First-principles data

Q: What does rev-vdW-DF2 give for CH<sub>2</sub>CCCHCHC adsorbed on the Ir (211) facet?
A: The nearest-neighbour C_ads–Ir_surf distance is 1.97 angstrom and the max. C-C bond length (adsorbate) is 1.52 angstrom.

Q: What does rev-vdW-DF2 give for cyclo[C(CCH)CCHCHCH] adsorbed on Al/Ir-terminated IrAl(110)?
A: The nearest-neighbour C_ads–Ir_surf distance is 2.07 angstrom, the nearest-neighbour C_ads–Al_surf distance is 2.21 angstrom and the max. C-C bond length (adsorbate) is 1.52 angstrom.